Simulation summary

Al–Sb bond cleavage in AlCl2(H2O)-SbH2 (a cluster model of AlSb) by HBr in aqueous solution (extra explicit H2O: 3, etchant: 1 mol/L, preassociated, pathway: direct, no adduct) was studied in ωB97M-V/SMD//B3LYP-D4 (remark: this method missed its lab check; the metal has fewer neighbors than in many solids, so may react far more easily than its film; the metal may hold too few waters; ωB97M-V's barriers on metals are below measured ones), where its ΔG‡ at 25 °C (maximum rise in G from the reactants or any prior minimum) equals 56.6 kJ mol⁻¹ and its lg(k/s⁻¹) per bond from Eyring theory at 25 °C and c(preassociated etchant) = 1 mol/L equals 2.9.
Within r²SCAN-D4/SMD//B3LYP-D4, the H3PO4-assisted hydrolysis of the Si–Si bond in the silicon cluster model SiH2F-SiH3 in aqueous solution (microsolvated by 3 extra waters, 1 mol/L etchant, associative route, not the most favorable path found) (remark: this method missed its lab check) is found to have a ΔG‡ at 25 °C (maximum rise in G from the reactants or any prior minimum) of 97.4 kJ mol⁻¹.